Simulation summary

[PBEsol on HSE06 geometries] hexagonal gallium nitride, nitrogen-on-gallium antisite (N_Ga), charge -2, spin 1, about C1 symmetry, nucleus: Ga with 4 N at 1.91 to 1.94 Å, 2.72 Å from the atom with the most spin (remark: the state is in doubt; the ground state is unsure): ⁶⁹Ga quadrupole coupling constant = 22.5 MHz, Voronoi spin population of the atom = 0.056 electrons